Simulation summary

FeCoNi6 [Cmcm], +1% biaxial (010) strain at constant perpendicular cell length | r2SCAN meta-GGA | electronic density of states near the Fermi level (within about 0.4 eV) 0.866 states/eV per atom | spin polarisation in the vicinity of the Fermi level -68.50 % | max. atomic spin moment m_s 3.214 μB | E_strain 3.120 meV/atom | mean in-plane stress (negative in compression) 4.457 GPa
CrV2NbN4 [C2/m] | PBEsol+SOC | electronic density of states near the Fermi level (within about 0.2 eV) 0.585 states/eV per atom | max. atomic spin moment m_s 2.090 μB | largest absolute orbital contribution to an atom's magnetic moment 0.026 μB